{"compound": "CH3C(CH)CH2 adsorbed on the Ru (10-15) facet", "method": "rev-vdW-DF2", "net Bader charge of the adsorbate [e]": -0.57, "change in work function due to adsorption of one adsorbate per 1.35 nm² [eV]": -0.52, "highest adsorbate normal-mode frequency (harmonic approximation) [1/cm]": 3025}
{"compound": "N2 adsorbed on Mo(110) with an Si precoverage of 16.9 nm⁻²", "system": "1.12 nm² cell", "method": "rev-vdW-DF2", "net Bader charge of the adsorbate [e]": -0.03, "ΔWF on adsorption [eV]": 0.00, "highest adsorbate normal-mode frequency (harmonic approximation) [1/cm]": 2340}
{"compound": "Rh(CH2CHCCH2)Cp adsorbed on Rh(111)", "method": "rev-vdW-DF2", "net Bader charge of the adsorbate [e]": -0.03, "change in work function due to adsorption of one adsorbate per 1.57 nm² [eV]": -0.99, "highest adsorbate normal-mode frequency (harmonic approximation) [1/cm]": 3156}
{"compound": "MoCl5 adsorbate on the (101) surface of α-cristobalite SiO2 with a single silanol coverage of 4.9 per nm²", "system": "coverage 0.61 per nm², intact", "method": "r2SCAN+rVV10", "net Bader charge of the adsorbate [e]": -0.05, "vacuum-level change caused by the adsorbate [eV]": 0.06, "absolute Hirshfeld spin moment of the adsorbate [μB]": 0.98}
{"compound": "O2 adsorbed on Ir(111) precovered with 5.8 O per nm²", "system": "1.03 nm² cell", "method": "rev-vdW-DF2", "net Bader charge of the adsorbate [e]": -0.64, "ΔWF on adsorption [eV]": 0.22, "highest adsorbate normal-mode frequency (harmonic approximation) [1/cm]": 724}